Task: estimate the derived from diffusion Monte Carlo on cohesion (with LDA's fixed nodes) and from the RPA on formation and cohesion (on r2SCAN's orbitals) result for MgAl10O16 (space group R3m, No. 160).
Answer: cohesive-energy deficit in the random-phase approximation (RPA) 0.28 eV/atom

Q: What does derived from diffusion Monte Carlo on cohesion (with LDA's fixed nodes) and from the RPA on formation and cohesion (on r2SCAN's orbitals) give for B24As3P (space group R3m, No. 160)?
A: The cohesive-energy deficit in the random-phase approximation (RPA) is 0.35 eV/atom.

Task: estimate the derived from diffusion Monte Carlo on cohesion (with LDA's fixed nodes) and from the RPA on formation and cohesion (on r2SCAN's orbitals) result for MgSi2B12 (space group Cmc21, No. 36).
Answer: cohesive-energy deficit in the random-phase approximation (RPA) 0.37 eV/atom